Computed values

Formula, Symmetry, Case, Theory, Remark, Result
the aqueous cleavage of the Sn-O bond of Sn(CH3)(OH)2-OSn(OH)2CH3 (a cluster model of a tin-oxo resist) by F⁻, -, "3 further explicit waters, etchant at 1 mol/L, a path on which the metal first binds the new group", LC-ωPBE-D3(BJ)/SMD//B3LYP-D4, "this method missed its lab check; the change with temperature is unreliable; the metal has fewer neighbors than in many solids, so may react far more easily than its film; the metal may hold too few waters; ωB97M-V's barriers on metals are below measured ones; forms with a further bridge, which can be much lower, were left out", "log10 k (Eyring, per bond, k in s⁻¹, 80 °C, 1 M etchant) 7.3"
PCl₃ on clean Ge(100)-p(2×2) with buckled dimers, -, "coverage 0.78 per nm², reacted: split into PCl2 (on Ge) and Cl (on Ge), 1 P-Cl bond opened", HSE06-D3//r2SCAN+rVV10, the same calculation in r2SCAN+rVV10 missed its lab check; other products may be lower, reactive adsorption energy E_ads vs. gas-phase adsorbate (more negative = stronger binding) -2.57 eV
β-IrSn₄, -, r2SCAN structure, HSE06 + Boltzmann transport with a constant mean free path, not checked against measurements, three-axis average of the transverse orbital MR at a field-mean free path product of 100 T nm 5.4 %; three-axis average of the transverse orbital MR at a field-mean free path product of 1000 T nm 93 %; three-axis-averaged longitudinal orbital magnetoresistance at Bλ = 100 T·nm 2.1 %; three-axis-averaged longitudinal orbital magnetoresistance at Bλ = 1000 T·nm 27 %
gas-phase dissociation Rh(EtCp) → Rh + EtCp, -, -, r2SCAN-D4//ωB97X-D3(BJ), not checked against measurements; a ground state's spin is unsure; an atom's spin-orbit lowering may be too small, BDE at 0 K 3.05 eV
bare C54-TiSi2(001), -, "HfCl4 adsorbed on a full inhibitor layer of acetic acid (bound by AcOH → C2H3O2* + H*; 3.2 per nm²), less one molecule per cell,, 1.57 nm² cell", r2SCAN+rVV10, the slab has a lower form, "shortest Hf–H distance between the molecule and an inhibitor (Hf in the molecule, H in the inhibitor) 1.98 angstrom; shortest Hf–Si distance between the molecule and the surface (Hf in the molecule, Si in the surface) 2.77 angstrom; shortest Cl–Ti distance between the molecule and the surface (Cl in the molecule, Ti in the surface) 2.42 angstrom; height of the precursor's Hf relative to the undisturbed layer's topmost non-H atom -1.6 angstrom; Bader net charge of the adsorbate -0.52 e"
gas-phase conversion of In(CH₃)₃ to In(SiCl₃)(CH₃)₂ via silylation by SiHCl₃ with release of CH₄, -, -, transition-state theory with Eckart tunneling on PBE0-D3(BJ)//ωB97X-D3(BJ), not checked against measurements, log₁₀[k∞(100 °C)/(cm³ molec⁻¹ s⁻¹)] -29.5; log₁₀[k∞(200 °C)/(cm³ molec⁻¹ s⁻¹)] -26.6; log₁₀[k∞(300 °C)/(cm³ molec⁻¹ s⁻¹)] -24.6; log₁₀[k∞(400 °C)/(cm³ molec⁻¹ s⁻¹)] -23.1
ZB Al₀.₇₅Sc₀.₂₅N containing 12.5% gadolinium (cation basis), -, "stress-free, one quasi-random Al30Sc12Gd6N48 cell", r2SCAN+rVV10, -, effective coordination of N atoms 3.7; mean bond length around N 1.968 angstrom
gas-phase electron-impact dissociative ionization SiF₂(OSiH₃) + e⁻ → SiH₃O⁺ (rearranged) + SiF₂ + 2e⁻, -, -, CCSD(T)//ωB97X-D3(BJ), not checked against measurements, thermochemical threshold at 0 K 9.83 eV
Si(100) 2×1 with both atoms of every dimer bearing one F, -, "etch step (*Si)2(*SiF)Si• + CCl4(g) → (*Si)2(*SiF)SiCl + CCl3(g) (the dangling bond taking Cl from CCl4), 1.18 nm² cell", HSE06-D3(BJ)//r2SCAN+rVV10 with a ωB97M-V cluster correction, not checked against measurements, "adsorption energy before reaction (negative if bound) -0.44 eV; reaction energy at infinite separation of both reactants and products -1.28 eV; reaction energy before product desorption, relative to the separated reactants -1.52 eV; desorption energy of the gaseous reaction product 0.24 eV"
Cu at the Ir(111)/α-quartz SiO₂(0001) coincidence interface with O-terminated SiO₂, -, "one solute atom per 0.83 nm², matched at 13:4 surface cells, rotated by 13.9°, SiO2 strained by -0.4% and -0.4%", DFT (r2SCAN), "this method missed its lab check; an idealized interface, with no sites tried inside the SiO2; the partner has distorted; the fracture surfaces are metastable; the bare oxygen-rich face may have a lower form", "change in ideal work of separation per segregant atom, Rice-Wang thermodynamic model, segregant on the Ir fracture surface (negative if embrittling) 0.54 eV; Δ(2γ_int), solute on the Ir fracture surface 0.10 J/m^2"
cleavage of the Hf–O bond by H₂O₂ (O–O bond retained) in water for the Hf(OH)₃-OHf(OH)₃ cluster model of HfO₂, -, "3 further explicit waters, etchant at 1 mol/L, a path on which the metal first binds the new group", ωB97M-V/SMD//B3LYP-D4, "this method missed its lab check; includes the metal's uptake of water; the metal may hold too few waters; forms with a further bridge, which can be much lower, were left out", "electronic energy of the reactant complex relative to the isolated reactants -137.2 kJ mol⁻¹; electronic energy of the first transition state (Hf-O bond formation) relative to the separated reactants -118.4 kJ mol⁻¹; electronic energy ΔE of intermediate 1 (bond unbroken, new ligand other than H₂O on the metal centre) with respect to the free reactants -147.0 kJ mol⁻¹; electronic energy of the second transition state (hydrogen transfer) with respect to the isolated reactants -137.2 kJ mol⁻¹; electronic energy ΔE of intermediate 2 measured from the isolated reactants, with the bond retained and a new non-aqua ligand on the metal -169.8 kJ mol⁻¹; electronic energy of the third transition state relative to the separated reactants (Hf-O forms and 2 H transfers) -131.5 kJ/mol"
β-Si3N4(0001) with 6.0 NH2 and 6.0 NH per nm², -, "Hf atom (in C6H19HfN4; bonded to 3 N, and to 2 N of the surface) of the adsorbed product of the step N-Hf(NEtMe)3* + N2H4 → N-Hf(NEtMe)2(NHNH2)* + HNEtMe (earlier: Hf(NEtMe)4 binds at N-H and loses NEtMe as HNEtMe), coverage 0.67 per nm²", r2SCAN+rVV10, the product may have lower forms, shortest Hf–N bond length 2.05 angstrom; Hf-N bond length (max) 2.12 angstrom; min. Hf-N bond length (to surface) 2.11 angstrom; max. Hf-N bond length (adsorbate-substrate) 2.53 angstrom; perpendicular height above the outermost heavy atom of the adsorbate-free substrate 1.5 angstrom
amorphous InGaZnO_x (In/Ga/Zn molar ratio 3/1/1), -, "O atom (of a hydroxyl; neighbours In at 2.14 Å (which has 6 O), In at 2.17 Å (6 O); H at 0.968 Å; 0.97 Å from the defect) at interstitial H (charge -1; as a hydroxyl; nearest metals In at 2.7 Å, In at 2.8 Å, In at 2.9 Å, Ga at 2.9 Å and Zn at 3.1 Å)", HSE06 on r2SCAN geometries, "such values missed their lab check; a learned potential made the glass; it may ionize in a larger cell; metals trap two of the electrons, and in HSE06 such forms are almost never as stable as charge +1; includes a lasting rearrangement of the glass", ¹⁷O C_Q -6.93 MHz; asymmetry ηQ of the quadrupole coupling tensor 0.83
gaseous Si(CH2tBu)F3, -, name: trifluoro(neopentyl)silane, ωB97M-V without VV10//ωB97X-D3(BJ), not checked against measurements, average static electronic dipole polarizability 12.5 Å^3
copper (Cu), #225, "one chlorine atom captured by a single vacancy, Cl next to 12 Cu", RPBE on rescaled r2SCAN geometries, "not checked against measurements; the small cell strains the interstitial, raising its energy", "vacancy trapping energy of interstitial chlorine neglecting zero-point energy (positive when trapping is favorable) 3.11 eV; vacancy trap binding energy for the chlorine interstitial (attraction positive, r2SCAN ZPVE included) 3.15 eV"
isolated S⁰–Nb⁰ atom pair, -, "lowest electronic state found, positive if the Nb end is positive", scalar-relativistic r2SCAN, -, electric dipole moment μ(r = 1.1 Å) 1.04 D; electric dipole moment μ(r = 1.2 Å) -1.66 D; electric dipole moment μ(r = 1.3 Å) -0.41 D; electric dipole moment μ(r = 1.4 Å) 0.39 D; electric dipole moment μ(r = 1.5 Å) 1.11 D; electric dipole moment μ(r = 1.6 Å) 1.72 D